First-principles data

α-cristobalite SiO2(101) with 2.4 OSiMe3 and 2.4 OH per nm², band of the umbrella of CH3 bonded to Si (5 modes per cell) at the reacting site after the step O-H* + SiMe3(NMe2) → O-SiMe3* + HNMe2, 1.6 nm² cell; PBEsol (remark: such values missed their lab check in r2SCAN+rVV10; one of several forms of this termination; the product may have lower forms); ω_harm (intensity-weighted mean): 1207 cm^-1
amorphous In-Ga oxide (In:Ga = 1:5), 12 O atoms (those within 4 Å of the defect) at an O vacancy (charge 0; the missing O was bonded to 3 Ga; nearest metals Ga at 1.4 Å, Ga at 1.7 Å, Ga at 2.8 Å, Ga at 3.1 Å and Ga at 3.3 Å); r2SCAN (remark: not checked against measurements; a learned potential made the glass; includes a lasting rearrangement of the glass); mean initial-state ΔEB(O 1s) relative to the same atoms with no defect: -0.14 eV
protonolysis reaction Sn(CH3)2I2(g) + HI(g) → Sn(CH3)I3(g) + CH4(g); ωB97M-V//ωB97X-D3(BJ); 298 K reaction enthalpy: -111.5 kJ/mol; ΔG_rxn (100 °C, 1 bar): -104.0 kJ/mol; ΔG_rxn (200 °C, 1 bar): -101.5 kJ/mol; ΔG_rxn (300 °C, 1 bar): -98.8 kJ/mol; ΔG_rxn (400 °C, 1 bar): -95.8 kJ/mol
V_O–N complex near the a-HfO2/a-In3GaZn2O8 interface, 0.0 Å deep in a-HfO2, measured from interface 2; HISS (remark: one site in one model; shallow levels aren't counted; a nearby site is lower; a lower state of another sort isn't counted; includes a wider rearrangement of the stack; a more oxidized form may be more stable); equilibrium charge state for EF = E_VBM of a-In3GaZn2O8: 5 e